Crystal & Space group & System & Functional & Remark & Result \\
\hline
SrAs$_2$O$_6$ & P$\bar{3}$1m & vacant oxygen site & DD-RSH-CAM & - & transition level ε(-2/-1) measured from the VBM 6.21 eV; transition level ε(-2/-1) measured down from the CBM 1.39 eV \\
PrBO3 & Pnma & Cl on O's site, site 4c at 0.1 0.25 0.57 & r2SCAN with HSE06 band edges & 4f levels left out & transition level ε(-1/+1) measured from the VBM 4.39 eV; transition level ε(-1/+1) measured down from the CBM 1.95 eV \\
NaCdAs & Pnma & vacant cadmium site & HSE06 hybrid DFT & - & transition level ε(-1/0) measured from the VBM 0.02 eV; transition level ε(-1/0) measured down from the CBM 0.22 eV; transition level ε(-2/-1) measured from the VBM 0.08 eV; transition level ε(-2/-1) measured down from the CBM 0.16 eV \\
In2O3 & Pbcn & S on O's site, site 8d at 0.15 0.39 0.4 & DD-RSH-CAM & further charges may be stable & transition level ε(0/+4) measured from the VBM 2.18 eV; transition level ε(0/+4) measured down from the CBM 1.18 eV \\
HgBeSe2 & Pna21 & interstitial Be & DD-RSH-CAM & further charges may be stable & transition level ε(+1/+2) measured from the VBM 1.79 eV; transition level ε(+1/+2) measured down from the CBM 0.45 eV; transition level ε(0/+1) measured from the VBM 1.86 eV; transition level ε(0/+1) measured down from the CBM 0.38 eV \\
CaIn$_2$S$_4$ & Cccm & substitutional fluorine on the sulfur site, Wyckoff position 8l (0.21, 0.93, 0) & r2SCAN with HSE06 band edges & further charges may be stable & transition level ε(-1/+1) measured from the VBM 2.13 eV; transition level ε(-1/+1) measured down from the CBM 0.98 eV \\
ordered Hf$_{0.875}$Ti$_{0.125}$O$_2$ & P1 & substitutional dysprosium on the hafnium site, position 1a, x/a = 0.97, y/b = 0.99, z/c = 0.49 & HSE06 hybrid DFT & 4f levels left out & transition level ε(-1/+1) measured from the VBM 0.82 eV; transition level ε(-1/+1) measured down from the CBM 3.93 eV \\
BaSi$_2$P$_2$ & P4$_2$mc & vacant phosphorus site & HSE06 hybrid DFT & - & transition level ε(0/+1) measured from the VBM 0.60 eV; transition level ε(0/+1) measured down from the CBM 0.74 eV; transition level ε(-1/0) measured from the VBM 0.85 eV; transition level ε(-1/0) measured down from the CBM 0.49 eV \\
MgO & Fm-3m & N on O's site & PBE0 & N_O(+4) may not be converged & transition level ε(+3/+4) measured from the VBM 0.58 eV \\
Ruddlesden-Popper Sr2TiO4 & I4/mmm & interstitial H & DD-RSH-CAM & - & transition level ε(-1/+1) measured from the VBM 4.33 eV; transition level ε(-1/+1) measured down from the CBM 0.50 eV \\
triclinic Ag$_2$Mo$_2$O$_7$ & - & substitutional fluorine on the oxygen site, lattice site 2i, frac. coords [0.17, 0.05, 0.67] & HSE06 hybrid DFT & further charges may be stable & transition level ε(0/+1) measured from the VBM 2.14 eV; transition level ε(0/+1) measured down from the CBM 0.94 eV \\
Mg2GeO4 & Fd-3m & N on O's site & r2SCAN with HSE06 band edges & - & transition level ε(0/+1) measured from the VBM 1.71 eV; transition level ε(0/+1) measured down from the CBM 3.52 eV; transition level ε(-1/0) measured from the VBM 3.14 eV; transition level ε(-1/0) measured down from the CBM 2.08 eV \\
AgAuO$_2$ & P2$_1$/c & interstitial gold & DD-RSH-CAM & further charges may be stable & transition level ε(0/+1) measured from the VBM 2.21 eV; transition level ε(0/+1) measured down from the CBM 0.08 eV \\
rhombohedral Bi$_2$Te$_3$ & R$\bar{3}$m & substitutional fluorine on the tellurium site, position 3a, x/a = 0, y/b = 0, z/c = 0 & r2SCAN+rVV10 with HSE06 band edges & - & transition level ε(-1/+1) measured from the VBM 0.65 eV; transition level ε(-1/+1) measured down from the CBM 0.20 eV \\
GeSiSe$_3$ & C2/m & substitutional phosphorus on the silicon site & r2SCAN+rVV10 with HSE06 band edges & - & transition level ε(-1/+1) measured from the VBM 0.58 eV; transition level ε(-1/+1) measured down from the CBM 0.97 eV \\
ZnWO4 & P2/c & Sm on Zn's site & r2SCAN with HSE06 band edges & further charges may be stable; 4f levels left out & transition level ε(0/+1) measured from the VBM 3.92 eV; transition level ε(0/+1) measured down from the CBM 0.47 eV \\